First-principles data

Task: estimate the r2SCAN+rVV10 result for MgMnIrPt (F-43m) (remark: not the ground state).
Answer: electronic DOS in a window of about ±0.2 eV centered on the Fermi energy 0.536 states/eV per atom, Fermi velocity averaged over the Fermi surface 4.197 10⁵ m/s, near-E_F spin polarization 47.89 % and highest spin magnetic moment among all atomic sites 3.929 Bohr magnetons